[LAK on r2SCAN geometries] indium zinc oxide (amorphous, 2 In per 1 Zn), In atom (bonded to 5 O; to 6 O without the defect; 2.25 Å from the defect) at an O vacancy (charge +2; the missing O was bonded to 4 In and 1 Zn; nearest metals In at 2.3 Å, In at 2.3 Å, Zn at 2.4 Å, In at 2.4 Å and In at 2.5 Å) (remark: such values missed their lab check, which had only other elements; a learned potential made the glass): ¹¹⁵In quadrupole coupling C_Q (eQV_zz/h) = -226 MHz
[HSE06 on r2SCAN geometries] indium zinc oxide (amorphous, 1 In per 3 Zn), In atom (bonded to 6 O; 3.99 Å from the defect) at interstitial H (charge -1; as H on metal; nearest metals Zn at 1.6 Å, Zn at 1.7 Å, Zn at 2.7 Å, In at 2.9 Å and Zn at 3.2 Å) (remark: such values missed their lab check, which had only other elements; a learned potential made the glass; usually not the lowest form at this charge; includes a lasting rearrangement of the glass): ¹¹⁵In quadrupole coupling C_Q (eQV_zz/h) = -213 MHz
[HSE06 on r2SCAN geometries] amorphous In-Ga oxide (In:Ga = 1:2), In atom (bonded to 6 O at 2.05 to 2.51 Å), defect-free, quenched sample 3 (remark: such values missed their lab check, which had only other elements; a learned potential made the glass): ¹¹⁵In quadrupole coupling C_Q (eQV_zz/h) = 358 MHz
[DFT (r2SCAN)] indium zinc oxide (amorphous, 5 In per 1 Zn), In atom (bonded to 5 O; 3.49 Å from the defect) at an O vacancy holding two H (charge +2; as one H on metal and a hydroxyl; the missing O was bonded to 3 In; nearest metals In at 2.0 Å, In at 2.3 Å, In at 2.7 Å, Zn at 2.8 Å and In at 3.5 Å) (remark: such values missed their lab check, which had only other elements; a learned potential made the glass): ¹¹⁵In quadrupole coupling C_Q (eQV_zz/h) = -115 MHz, EFG asymmetry parameter η = 0.74
[LAK on r2SCAN geometries] indium zinc oxide (amorphous, 1 In per 2 Zn), In atom (bonded to 5 O; to 6 O without the defect; 2.81 Å from the defect) at an O vacancy (charge +2; the missing O was bonded to 2 In and 2 Zn; nearest metals In at 2.4 Å, Zn at 2.5 Å, Zn at 2.7 Å, In at 2.8 Å and Zn at 2.9 Å) (remark: such values missed their lab check, which had only other elements; a learned potential made the glass; includes a lasting rearrangement of the glass): ¹¹⁵In quadrupole coupling C_Q (eQV_zz/h) = 194 MHz
[HSE06 on r2SCAN geometries] amorphous In2O3, In atom (bonded to 6 O at 2.09 to 2.51 Å), defect-free, quenched sample 7 (remark: such values missed their lab check, which had only other elements; a learned potential made the glass): ¹¹⁵In quadrupole coupling C_Q (eQV_zz/h) = 299 MHz
[LAK on r2SCAN geometries] a-InGaZnO (In:Ga:Zn = 1:2:1), In atom (bonded to 5 O; 3.66 Å from the defect) at an O vacancy holding two H (charge +2; as one H on metal and a hydroxyl; the missing O was bonded to 2 Ga and 1 Zn; nearest metals Ga at 1.7 Å, Zn at 2.1 Å, Ga at 2.9 Å, Ga at 3.1 Å and Zn at 3.3 Å) (remark: such values missed their lab check, which had only other elements; a learned potential made the glass; includes a lasting rearrangement of the glass): ¹¹⁵In quadrupole coupling C_Q (eQV_zz/h) = 98 MHz
[LAK on r2SCAN geometries] a-InGaZnO (In:Ga:Zn = 3:2:1), In atom (bonded to 5 O and 1 H; to 6 O without the defect; 2.31 Å from the defect) at an O vacancy holding one H (charge +1; as H on metal; the missing O was bonded to 4 In; nearest metals In at 2.0 Å, In at 2.2 Å, In at 2.2 Å, In at 2.3 Å and Ga at 3.3 Å) (remark: such values missed their lab check, which had only other elements; a learned potential made the glass): ¹¹⁵In quadrupole coupling C_Q (eQV_zz/h) = -195 MHz
[DFT (r2SCAN)] amorphous In-Ga-Zn oxide (In:Ga:Zn = 3:1:1), In atom (bonded to 4 O; 3.18 Å from the defect) at interstitial H (charge +1; as a hydroxyl; nearest metals In at 2.6 Å, Ga at 2.7 Å, In at 2.7 Å, In at 2.9 Å and In at 3.0 Å) (remark: such values missed their lab check, which had only other elements; a learned potential made the glass; the sign means little, as η is near 1): ¹¹⁵In quadrupole coupling C_Q (eQV_zz/h) = -296 MHz, EFG asymmetry parameter η = 0.95
[HSE06 on r2SCAN geometries] indium gallium oxide (amorphous, 3 In per 1 Ga), In atom (bonded to 5 O at 2.05 to 2.21 Å), melt-quench model no. 5, without defects (remark: such values missed their lab check, which had only other elements; a learned potential made the glass): ¹¹⁵In quadrupole coupling C_Q (eQV_zz/h) = 120 MHz
[DFT (r2SCAN)] a-InGaZnO (In:Ga:Zn = 2:3:1), In atom (bonded to 5 O; to 6 O without the defect; 3.06 Å from the defect) at interstitial H (charge -1; as a hydroxyl; nearest metals In at 2.6 Å, Ga at 2.8 Å, In at 2.9 Å, Ga at 3.0 Å and In at 3.1 Å) (remark: such values missed their lab check, which had only other elements; a learned potential made the glass; metals trap two of the electrons, and in HSE06 such forms are almost never as stable as charge +1; includes a lasting rearrangement of the glass): ¹¹⁵In quadrupole coupling C_Q (eQV_zz/h) = 239 MHz, EFG asymmetry parameter η = 0.15
[DFT (r2SCAN)] a-InGaZnO (In:Ga:Zn = 4:1:1), In atom (bonded to 5 O; to 6 O without the defect; 2.49 Å from the defect) at an O vacancy (charge +2; the missing O was bonded to 2 In, 1 Ga and 1 Zn; nearest metals Zn at 2.2 Å, Ga at 2.3 Å, In at 2.5 Å, In at 2.5 Å and Ga at 3.2 Å) (remark: such values missed their lab check, which had only other elements; a learned potential made the glass; includes a lasting rearrangement of the glass; the sign means little, as η is near 1): ¹¹⁵In quadrupole coupling C_Q (eQV_zz/h) = 118 MHz, EFG asymmetry parameter η = 0.97
[LAK on r2SCAN geometries] amorphous In-Ga oxide (In:Ga = 1:1), In atom (bonded to 5 O and 1 H; to 6 O without the defect; 2.28 Å from the defect) at an O vacancy holding one H (charge +1; as H on metal; the missing O was bonded to 2 In and 1 Ga; nearest metals Ga at 1.7 Å, In at 2.2 Å, In at 2.3 Å, In at 3.6 Å and In at 3.7 Å) (remark: such values missed their lab check, which had only other elements; a learned potential made the glass): ¹¹⁵In quadrupole coupling C_Q (eQV_zz/h) = -274 MHz
[HSE06 on r2SCAN geometries] indium gallium oxide (amorphous, 2 In per 1 Ga), In atom (bonded to 6 O at 2.00 to 2.56 Å), melt-quench model no. 8, without defects (remark: such values missed their lab check, which had only other elements; a learned potential made the glass): ¹¹⁵In quadrupole coupling C_Q (eQV_zz/h) = -295 MHz
[HSE06 on r2SCAN geometries] amorphous In-Ga-Zn oxide (In:Ga:Zn = 2:1:3), In atom (bonded to 5 O at 2.05 to 2.52 Å), defect-free, quenched sample 5 (remark: such values missed their lab check, which had only other elements; a learned potential made the glass; the sign means little, as η is near 1): ¹¹⁵In quadrupole coupling C_Q (eQV_zz/h) = 222 MHz
[DFT (r2SCAN)] amorphous In-Ga oxide (In:Ga = 1:5), In atom (bonded to 5 O at 2.07 to 2.16 Å), defect-free, quenched sample 6 (remark: such values missed their lab check, which had only other elements; a learned potential made the glass): ¹¹⁵In quadrupole coupling C_Q (eQV_zz/h) = 330 MHz, EFG asymmetry parameter η = 0.13
[HSE06 on r2SCAN geometries] a-InGaZnO (In:Ga:Zn = 5:1:6), In atom (bonded to 6 O; 3.72 Å from the defect) at an O vacancy (charge +2; the missing O was bonded to 1 In and 3 Zn; nearest metals Zn at 2.2 Å, In at 2.3 Å, Zn at 2.3 Å, Zn at 2.9 Å and Zn at 3.7 Å) (remark: such values missed their lab check, which had only other elements; a learned potential made the glass; includes a lasting rearrangement of the glass): ¹¹⁵In quadrupole coupling C_Q (eQV_zz/h) = 204 MHz
[LAK on r2SCAN geometries] amorphous In-Ga-Zn oxide (In:Ga:Zn = 2:1:1), In atom (bonded to 6 O; 3.48 Å from the defect) at an O vacancy (charge +2; the missing O was bonded to 2 In and 1 Ga; nearest metals In at 2.0 Å, In at 2.3 Å, Ga at 2.5 Å, In at 3.1 Å and In at 3.4 Å) (remark: such values missed their lab check, which had only other elements; a learned potential made the glass; includes a lasting rearrangement of the glass): ¹¹⁵In quadrupole coupling C_Q (eQV_zz/h) = 94 MHz
[HSE06 on r2SCAN geometries] a-InGaZnO (In:Ga:Zn = 4:2:3), In atom (with a share of the trapped electrons; neighbours O at 2.05, 2.16, 2.20, 2.31 and 2.42 Å; nearest metal Zn at 2.98 Å; 2.14 Å from the defect) at an O vacancy with one H 3.4 Å away (charge -1; as H on metal; the missing O was bonded to 1 In, 1 Ga and 2 Zn; the metals nearest to the vacant site are In at 1.4 Å, In at 2.1 Å, In at 2.1 Å, Zn at 3.0 Å and Ga at 3.4 Å) (remark: such values missed their lab check, which had only other elements; a learned potential made the glass; metals trap two of the electrons, and in HSE06 such forms are almost never as stable as charge +1): ¹¹⁵In quadrupole coupling C_Q (eQV_zz/h) = -227 MHz, EFG asymmetry parameter η = 0.34
[DFT (r2SCAN)] low-density a-InGaZnO₄ (ρ = 5.24 g/cm³), In atom (bonded to 5 O; 3.77 Å from the defect) at an O vacancy holding two H (charge 0; as two H on metals; the missing O was bonded to 1 In, 1 Ga and 1 Zn; nearest metals Ga at 1.7 Å, Zn at 2.0 Å, In at 2.6 Å, Zn at 3.0 Å and In at 3.6 Å) (remark: such values missed their lab check, which had only other elements; a learned potential made the glass; includes a lasting rearrangement of the glass): ¹¹⁵In quadrupole coupling C_Q (eQV_zz/h) = -354 MHz, EFG asymmetry parameter η = 0.28
[DFT (r2SCAN)] a-InGaZnO (In:Ga:Zn = 10:1:1), In atom (bonded to 6 O at 2.06 to 2.48 Å), melt-quench model no. 6, without defects (remark: such values missed their lab check, which had only other elements; a learned potential made the glass): ¹¹⁵In quadrupole coupling C_Q (eQV_zz/h) = 322 MHz, EFG asymmetry parameter η = 0.82
[DFT (r2SCAN)] indium zinc oxide (amorphous, 1 In per 1 Zn), In atom (bonded to 6 O at 2.11 to 2.29 Å), melt-quench model no. 6, without defects (remark: such values missed their lab check, which had only other elements; a learned potential made the glass): ¹¹⁵In quadrupole coupling C_Q (eQV_zz/h) = 96 MHz, EFG asymmetry parameter η = 0.38
[HSE06 on r2SCAN geometries] amorphous In-Zn oxide (In:Zn = 1:5), In atom (bonded to 5 O; 2.59 Å from the defect) at two interstitial H from a split H2 (charge 0; as one H on metal and a hydroxyl; the metals nearest to either H are Zn at 1.6 Å, Zn at 2.4 Å, Zn at 2.5 Å, In at 2.6 Å and In at 2.7 Å) (remark: such values missed their lab check, which had only other elements; a learned potential made the glass; includes a lasting rearrangement of the glass): ¹¹⁵In quadrupole coupling C_Q (eQV_zz/h) = 270 MHz